Simulation summary

DFT-r2SCAN gives As3 Cu1 Pt4 Sr2 in P4̄m2, no. 115 a states at the Fermi level of 0.42 per eV per atom.
r2SCAN+rVV10 gives Cs1 S2 Tm1 in R3̄m, no. 166 a quadrupole coupling size (S) of 0.618 MHz and a highest NQR line (S) of 0.309 MHz.
DFT-r2SCAN gives In7 Y1 in Fm3̄m, no. 225 a field gradient Vzz (Y) of 0.00 ×10²¹ V/m².
DFT-r2SCAN predicts that C8 Sr1 in Fddd, no. 70 has a mean Bader basin volume (Sr) of 22.7 Å³ and a mean Bader basin volume (C) of 10.0 Å³.